We ran HSE06 ΔSCF on r2SCAN+rVV10 geometries on an O atom (in C3H11HfO6Ti; bonded to C, Ti and Hf) of the adsorbed product of the step Hf-O-H* + Ti(OMe)4 → Hf-O-Ti(OMe)3* + MeOH (earlier: HfCl4 binds at O-H and loses Cl as HCl, then H2O replaces the grafted group's Cl with OH, releasing HCl (three times)) on (101) surface of α-cristobalite SiO2 with a single-silanol density of 4.9 nm⁻² (surface concentration Γ = 0.61 nm⁻²) (remark: not checked against measurements; the product may have lower forms) and found that its core-level O 1s binding-energy shift (relative to O bonded to C and Ti in gaseous Ti(OMe)4) is 1.21 eV.
We ran hybrid DFT (HSE06) on the point defect Si_{C} in 4H-carborundum (4H polytype, charge +1, spin 1/2, on the quasi-cubic site of C, about C1 symmetry, nucleus: Si with 4 C at 1.88 to 1.90 Å, 4.78 Å from the atom with the most spin) (remark: rough, as it's sensitive to the k-mesh; the isotropic part lacks core polarization) and found that its isotropic hyperfine constant a(²⁹Si) is 10.1 MHz and its axial spin-dipolar term b of the ²⁹Si A-tensor (A∥ = a_iso + 2b) is -3.72 MHz.
We ran RPBE at r2SCAN's lattice on H_{i}-C_{O} in HfO2 (hafnium(IV) oxide) (Pca21, orthorhombic) (charge state -3, 4-fold coordinated O site, C1 symmetry) and found that its average distance between the defect H atom and 2 neighboring Hf atoms is 2.016 Å and its average distance between the defect C atom and 4 neighboring Hf atoms is 2.102 Å.
When a Ga atom (with a share of the trapped electrons; neighbours O at 1.92, 1.95 and 2.20 Å; nearest metal Ga at 2.81 Å; 1.52 Å from the defect) at an O vacancy holding one H (charge -1; as H on metal; the missing O was bonded to 1 In and 3 Ga; nearest metals Ga at 1.5 Å, Ga at 2.1 Å, Ga at 2.1 Å, In at 2.3 Å and In at 3.5 Å) in amorphous ternary oxide containing indium and gallium in a mole ratio of 1 to 5 is calculated with HSE06 ΔSCF on r2SCAN geometries (remark: not checked against measurements; a learned potential made the glass; metals trap two of the electrons, and in HSE06 such forms are almost never as stable as charge +1; without the cell's charged background, about 0.2 eV higher per unit of positive charge), the Ga 2p core-level binding energy shift relative to the Ga average in the defect-free film is -0.46 eV.
When the etch step (*Si)2(*SiH)SiH + HF(g) + H2O(g) → (*Si)(*SiH)SiHF + *SiH + H2O(g) (HF breaking the Si-Si back bond, with H2O as the proton's relay) on H-terminated Si(100)-(2×1), one H per dimer atom (A = 1.18 nm² per surface cell) is calculated with rev-vdW-DF2//r2SCAN+rVV10 (remark: r2SCAN+rVV10 missed its lab check on barriers), the activation barrier relative to the adsorbed state is 1.44 eV, the saddle-point energy relative to the separated reactants is 0.77 eV and the reverse activation energy from the adsorbed products is 1.50 eV.
When a Ga atom (bonded to 4 O at 1.82 to 1.86 Å) in reduced-density amorphous InGaZnO4 (ρ = 5.53 g cm⁻³) (pristine structure from quench run 6) is calculated with LAK on r2SCAN geometries (remark: such values missed their lab check; a learned potential made the glass), the C_Q(⁷¹Ga) is 11.2 MHz.
We ran hybrid DFT (HSE06) on O on N's site in a stack of amorphous SiO2 between TaN(001) electrodes with 4.0 more O per nm² (in the electrode's outer plane at interface 1, at a site bonded to 5 Ta, 8.0×10¹³ per cm²) (remark: one site in one model; only its sign was checked against measurements) and found that its ΔΦ_e, positive for increasing effective work function is -0.06 eV.
When Ge–H bond cleavage in the germanium cluster model GeH(GeH3)2-H by OH⁻ in aqueous solution (1 further explicit water, etchant at 1 mol/L, direct path with no adduct) is calculated with LC-ωPBE-D3(BJ)/SMD//B3LYP-D4 (remark: this method missed its lab check; with so few waters the separated reactants lie too high, so the etchant seems too reactive; ωB97M-V's barriers for Ge and SiGe are far above those from measured etch rates), the largest free energy barrier at 25 °C measured from the reactants or any preceding minimum is 104.7 kJ mol⁻¹ and the log10 of the Eyring rate constant per bond (s⁻¹) at 25 °C and 1 M etchant is -5.5.
We ran ωB97X-D3(BJ) on gaseous HfH2F⁻ (singlet, anion of: fluorodihydridohafnium) and found that its harmonic normal-mode frequency no. 1 of 6 counted from the lowest is 197 1/cm, its harmonic normal-mode frequency no. 2 of 6 counted from the lowest is 337 1/cm, its harmonic normal-mode frequency no. 3 of 6 counted from the lowest is 400 1/cm, its harmonic normal-mode frequency no. 4 of 6 counted from the lowest is 568 1/cm, its harmonic normal-mode frequency no. 5 of 6 counted from the lowest is 1342 1/cm and its harmonic normal-mode frequency no. 6 of 6 counted from the lowest is 1466 1/cm.
We ran PBE0-D3(BJ)/SMD//B3LYP-D4 on the aqueous cleavage of the Si-N bond of Si(NH2)3-NHSiH3 (a cluster model of silicon nitride) by H2PO4⁻ (3 further explicit waters, etchant at 1 mol/L, associative path) (remark: this method missed its lab check) and found that its Gibbs free energy of the product complex relative to the separated reactants at 25 °C is -29.4 kJ mol⁻¹.
When an O atom (of a hydroxyl; neighbours Zn at 1.97 Å (which has 5 O), In at 2.31 Å (5 O), In at 2.34 Å (5 O); H at 0.998 Å; 1.0 Å from the defect) at interstitial H (charge +1; as a hydroxyl; nearest metals Zn at 2.3 Å, Zn at 2.3 Å, In at 2.6 Å, In at 2.9 Å and In at 3.0 Å) in a-InGaZnO (In:Ga:Zn = 3:1:2) is calculated with HSE06 on r2SCAN geometries (remark: such values missed their lab check; a learned potential made the glass; the sign means little, as η is near 1), the ¹⁷O C_Q is 4.83 MHz and the η_Q is 0.85.
When 3C-SiC (F-43m) containing 1.8×10²¹ cm⁻³ of substitutional P_Si (3.7% of the Si sublattice) (neutral dopants in a periodic supercell, undoped r2SCAN lattice parameters, without SOC) is calculated with DFT (r2SCAN) (remark: not checked against measurements), the Fermi energy E_F above the conduction-band minimum (CBM) is 0.701 eV.
When the Cr–Mn pair (neutral atoms, isolated) (lowest state found, referenced to the free atoms) is calculated with scalar-relativistic ωB97M-V (remark: not checked against measurements), the interaction energy at a separation of 0.5 Å is 1062.6 eV, the interaction energy at a separation of 0.6 Å is 530.7 eV, the interaction energy at a separation of 0.7 Å is 278.8 eV, the interaction energy at a separation of 0.8 Å is 154.4 eV, the interaction energy at a separation of 0.9 Å is 88.57 eV and the interaction energy at a separation of 1 Å is 51.06 eV.
When CH2 adsorbed on the Ru (0001) facet is calculated with rev-vdW-DF2, the net charge of the adsorbed species by Bader analysis is -0.45 e, the adsorption-induced work function shift Δφ for a surface area of 1.02 nm² per adsorbate is -0.24 eV and the highest unscaled harmonic adsorbate frequency ω_max is 2951 1/cm.
We ran r2SCAN-D4//ωB97X-D3(BJ) on the gas-phase dissociative electron attachment e⁻ + GeHF2Cl → GeF2Cl⁻ + H (remark: not checked against measurements) and found that its thermochemical threshold E_th(0 K) is -0.32 eV.
We ran optB88-vdW//rev-vdW-DF2 on CH2OH(ads) → HCHO(ads) + H(ads) on the Mo(111) surface (remark: the same calculation in rev-vdW-DF2 missed its lab check) and found that its activation barrier relative to the adsorbed reactant is 0.49 eV.